First-principles data

Calculations on CeKRb2Cl6 in P2_1/c with r2SCAN+U yield a splitting between the top valence band and the next same-spin band of 0.00 eV and a separation of the valence-band edges of the two spin channels of 2.32 eV.

With r2SCAN+rVV10, we obtain for C6H4AgN5 in P-1 an elastic stiffness C11 of 41.5 GPa, an elastic stiffness C12 of 12.4 GPa, an elastic stiffness C13 of 18.4 GPa, an elastic stiffness C22 of 26.1 GPa, an elastic stiffness C23 of 30.2 GPa and an elastic stiffness C33 of 55.8 GPa.

Calculations on BiLa4AsTe2 in P2/m with r2SCAN+rVV10 yield an imaginary dielectric function ε_2 (interband only) at 3 eV of 8.2 and an imaginary dielectric function ε_2 (interband only) at 5 eV of 9.3.

Calculations on Rb2NaMnBr6 in Fm-3m with r2SCAN+U+rVV10 yield a ⟨V_Bader⟩(Rb) of 30.2 Å³, a ⟨V_Bader⟩(Na) of 8.6 Å³, a ⟨V_Bader⟩(Mn) of 10.6 Å³ and a ⟨V_Bader⟩(Br) of 38.2 Å³.

With r2SCAN+rVV10, we obtain for CdAgSb in F-43m a volume-normalised absorption cross-section of a small spherical particle in water over 400–700 nm of 9.6 μm²/μm³ and a volume-normalised absorption cross-section of a small spherical particle in water over 700–1350 nm of 4.9 μm²/μm³.

Calculations on Y3MgIr2 in P4/mmm with r²SCAN yield a plasma energy ħω_p of 4.47 eV, a root mean square (RMS) electron velocity on the Fermi surface of 6.04 ×10⁵ m/s, an interconnect figure of merit ρλ of 15.9 ×10⁻¹⁶ Ω m², an ω_p,min of 3.23 eV, a maximum Drude plasma frequency of 4.97 eV and a ρ_0λ along the best axis of 13.6 ×10⁻¹⁶ Ω m².

With r²SCAN, we obtain for Au4PdTi in C2/m a g(E_F) of 0.44 per eV per atom.

With r²SCAN, we obtain for RuCoSi in P4/nmm an ε_1 at 633 nm of 1.2 and a dielectric loss factor ε″ at 633 nm wavelength of 21.

With r2SCAN+rVV10, we obtain for C4H5ClN2O4 in P2_1/c a formation energy per atom of -0.07 eV/atom.

With r²SCAN, we obtain for BiYO2S in P3m1 a compression modulus of 114 GPa.

Calculations on Np3CeRb3S8 in R-3m with r2SCAN+rVV10 yield a volume of 30.0 Å3/atom.

Calculations on Pd3SrB in Pm-3m with r²SCAN yield a volume of 16.6 Å3/atom.

Calculations on Nb3CP in Cmcm with r²SCAN yield an imaginary dielectric function ε_2 (interband only) at 3 eV of 16 and an imaginary dielectric function ε_2 (interband only) at 5 eV of 11.

Calculations on RhNb8Si2Sb4 in I-42m with r²SCAN yield a reflectivity at 450 nm of 49 %, a reflectivity at 550 nm of 52 %, a reflectivity at 633 nm of 57 % and a reflectivity at 650 nm of 58 %.

Calculations on Hf2FeGa in P4/mmm with r²SCAN yield a shear modulus G of 57.0 GPa, a Young's modulus E of 150 GPa, a lateral contraction ratio ν of 0.31, a ρ_calc of 11.7 g/cm³, a bulk modulus (K) of 134 GPa and an elastic anisotropy index Aᵁ of 0.05.

With r²SCAN, we obtain for the 99Ru Mössbauer spectrum of VMnRu4Si2 in R-3m an average isomer shift relative to Ru metal of -0.35 mm/s.